| Compound | Space group | Theory | Remark | E_form [eV/atom] |
|---|---|---|---|---|
| SrZnSn2 | #11 | BEEF-vdW | doubtful: it includes the strain energy of another functional's geometry | -0.38 |